First-principles data

| compound | symmetry | method | magnetic moment [μB per atom] |
|---|---|---|---|
| tetragonal CsSn₂I₅ | I4/mcm | r2SCAN+rVV10 | 0.00 |
| cubic Hf₄Mo₃Pt | Im3̄m | GGA-PBE | 0.00 |
| rhombohedral Ag₂PbHgCl₆ | R3 | r2SCAN+rVV10 | 0.00 |
| tetragonal Sc₂PtAuSb₂ | P4̄m2 | r2SCAN meta-GGA | 0.00 |
| cubic ZnAl₃Sb₄ | P4̄3m | r2SCAN+rVV10 | 0.00 |
| orthorhombic PtGeS | Pca2₁ | r2SCAN+rVV10 | 0.00 |
| trigonal SiCF₂ | P3m1 | r2SCAN meta-GGA | 0.00 |
| trigonal ZnThTeO₆ | P3̄1c | HSE06 hybrid DFT | 0.00 |
| tetragonal Hg₂GeS₄ | I4̄2m | r2SCAN meta-GGA | 0.00 |
| rhombohedral lanthanum tungsten nitride | - | r2SCAN meta-GGA | 0.00 |
| LaCoC2 | Amm2 | r2SCAN meta-GGA | 0.00 |
| trigonal Co₂TeO₆ | P3̄1m | r2SCAN meta-GGA | 0.00 |
| trigonal RbLiCd₂Bi₂ | P3̄m1 | GGA-PBEsol | 0.00 |
| rhombohedral ScTi₂B₄C | R3̄m | r2SCAN meta-GGA | 0.00 |
| ThNiPb | F-43m | r2SCAN meta-GGA | 0.00 |
| TaMoH3 | P4/nmm | r2SCAN meta-GGA | 0.00 |
| tetragonal barium ferroniobate (Ba₂FeNbO₆) | P4/mmm | r2SCAN meta-GGA | 0.00 |
| orthorhombic antimony(III) oxide fluoride (SbOF) | Pnma | r2SCAN meta-GGA | 0.00 |
| tetragonal Sr₃Cu₄P₄F₂ | I4/mmm | r2SCAN meta-GGA | 0.00 |
| cubic NaCuSb | F4̄3m | r2SCAN meta-GGA | 0.00 |
| orthorhombic YRhGe | Pnma | DFT-LDA | 0.00 |
| MgRu2Si2 | I4/mmm | r2SCAN meta-GGA | 0.00 |
| trigonal Sc₃Mg₂In | P3̄m1 | r2SCAN meta-GGA | 0.00 |
| monoclinic PdPtP₄ | P2₁/c | r2SCAN+rVV10 | 0.00 |